ordered PbS0.75Te0.25 in R3m, No. 160 was studied in r²SCAN, where its minimum optical phonon frequency ω_min at the Γ point (imaginary modes negative) equals 22.98 cm-1.
ZrTa3Cr8 in P-4m2, No. 115 was studied in GGA-PBEsol, where its minimum optical phonon frequency ω_min at the Γ point (imaginary modes negative) equals 113.4 cm-1.